Computed values

formula  symmetry  system  functional  conduction-band effective mass [m0]
AgMg2GaSe4  Pmn21  -  r²SCAN  0.18
WMoS3Se  No. 8  atomically thin sheet, 2 layers  PBE+D3(BJ)  0.67
Ag3SbSe3  R3c  -  LAK  0.46
ordered Cd0.8Zn0.2Te  No. 44  -  LDA  0.04